compound, space group, functional, result
Sc3Pd2In, P4/mmm, r2SCAN meta-GGA, "electrons per atom (filled shells, In 5p) 2.5; band centre from the Fermi level (filled shells, In 5p) -2.53 eV"
Ba2HfSnO6, Fm-3m, r2SCAN meta-GGA, "electrons per atom (filled shells, Sn 5p) 0.9; band centre from the valence band top (filled shells, Sn 5p) -3.71 eV; electrons per atom (filled shells, O 2p) 5.1; band centre from the valence band top (filled shells, O 2p) -1.70 eV"
Hf2Zn3Ga3, Pmmm, r2SCAN meta-GGA, "electrons per atom (filled shells, Hf 5d) 3.7; band centre from the Fermi level (filled shells, Hf 5d) -2.51 eV; electrons per atom (filled shells, Zn 3d) 9.9; band centre from the Fermi level (filled shells, Zn 3d) -7.66 eV; electrons per atom (filled shells, Ga 4s) 1.2; band centre from the Fermi level (filled shells, Ga 4s) -7.01 eV"
K2Mo2O7, P-1, r2SCAN meta-GGA, "electrons per atom (filled shells, K 3p) 6.0; band centre from the valence band top (filled shells, K 3p) -10.72 eV; electrons per atom (filled shells, Mo 4d) 3.4; band centre from the valence band top (filled shells, Mo 4d) -3.52 eV; electrons per atom (filled shells, O 2p) 4.8; band centre from the valence band top (filled shells, O 2p) -1.78 eV"
Tl2AgCuBr5, Cmc21, r2SCAN+U+rVV10, "electrons per atom (filled shells, Tl 6s) 1.9; band centre from the Fermi level (filled shells, Tl 6s) -3.84 eV; electrons per atom (filled shells, Tl 6p) 0.9; electrons per atom (filled shells, Ag 4d) 9.8; band centre from the Fermi level (filled shells, Ag 4d) -2.58 eV; electrons per atom (filled shells, Cu 3d) 9.7"
Li4ScIn3Si8O24, P2, r2SCAN meta-GGA, "electrons per atom (filled shells, Si 3p) 0.9; band centre from the valence band top (filled shells, Si 3p) -4.15 eV; electrons per atom (filled shells, O 2p) 5.1; band centre from the valence band top (filled shells, O 2p) -2.32 eV"
La4RuIr, Cmmm, r2SCAN meta-GGA, "electrons per atom (filled shells, Ir 5d) 8.0; band centre from the Fermi level (filled shells, Ir 5d) -2.93 eV"
Rb2KCd2Cl7, I4/mmm, r2SCAN+rVV10, "electrons per atom (filled shells, Rb 4p) 6.0; band centre from the valence band top (filled shells, Rb 4p) -8.84 eV; electrons per atom (filled shells, K 3p) 6.0; band centre from the valence band top (filled shells, K 3p) -11.81 eV; electrons per atom (filled shells, Cd 4d) 10; band centre from the valence band top (filled shells, Cd 4d) -6.64 eV"
Mg8Pt2Ag, Imm2, r2SCAN meta-GGA, "electrons per atom (filled shells, Pt 5d) 9.5; band centre from the Fermi level (filled shells, Pt 5d) -3.34 eV; electrons per atom (filled shells, Ag 4d) 9.9; band centre from the Fermi level (filled shells, Ag 4d) -5.59 eV"
C12H8Eu2N4O14, C2/c, r2SCAN+rVV10, "electrons per atom (filled shells, Eu 5d) 1.2; band centre from the valence band top (filled shells, Eu 5d) -4.11 eV; electrons per atom (filled shells, Eu 4f) 6.2; band centre from the valence band top (filled shells, Eu 4f) -0.95 eV; electrons per atom (filled shells, C 2p) 2.2; band centre from the valence band top (filled shells, C 2p) -5.64 eV"
Y3Mg2Ir2PdZn, Amm2, r2SCAN meta-GGA, "electrons per atom (filled shells, Zn 3d) 10; band centre from the Fermi level (filled shells, Zn 3d) -7.31 eV"
NiU3O10, P-1, r2SCAN+U, "electrons per atom (filled shells, Ni 3d) 8.1; band centre from the valence band top (filled shells, Ni 3d) -2.44 eV; electrons per atom (filled shells, U 6d) 1.6; band centre from the valence band top (filled shells, U 6d) -3.57 eV; electrons per atom (filled shells, U 5f) 2.4; band centre from the valence band top (filled shells, U 5f) -2.19 eV"
In2Se, C2/m, r2SCAN+rVV10, "electrons per atom (filled shells, In 5s) 1.3; band centre from the Fermi level (filled shells, In 5s) -5.08 eV; electrons per atom (filled shells, In 5p) 1.6; electrons per atom (filled shells, Se 4p) 4.4; band centre from the Fermi level (filled shells, Se 4p) -3.70 eV"
BaCaSbF7, P2_1/c, r2SCAN meta-GGA, "electrons per atom (filled shells, F 2p) 5.7; band centre from the valence band top (filled shells, F 2p) -2.93 eV"
Na2CeYTe4, P2/m, r2SCAN+rVV10, "electrons per atom (filled shells, Te 5p) 4.8; band centre from the valence band top (filled shells, Te 5p) -2.30 eV"
Ti4Rh2In5, P2/m, r2SCAN meta-GGA, "electrons per atom (filled shells, Ti 3d) 2.8; band centre from the Fermi level (filled shells, Ti 3d) -1.88 eV; electrons per atom (filled shells, Rh 4d) 8.3; band centre from the Fermi level (filled shells, Rh 4d) -3.36 eV; electrons per atom (filled shells, In 5s) 1.1; band centre from the Fermi level (filled shells, In 5s) -5.99 eV"